First-principles data

Calculations on La2NiO4 in I4/mmm with DFT-PBEsol yield a magnetization M of 0.15 μ_B/atom.

Calculations on ZrVSi₂ in No. 26 with LAK yield a DOS within ~0.2 eV of E_F of 0.553 states/eV per atom.